DFT results

Formula, Space group, System, Theory, Result
ordered Mg0.4Cd0.6S0.8Se0.2, "Imm2, no. 44", -, PBEsol, volume per atom 19 Å3/atom
K2TlScBr6, "Fm-3m, no. 225", at 8 GPa, PBEsol, volume per atom 29 Å3/atom
HfTaC2, P4/mmm, -, LDA, E_f -0.9 eV/atom
ordered WGe0.5Si0.5, "P-6m2, no. 187", -, r2SCAN, volume per atom 15 Å3/atom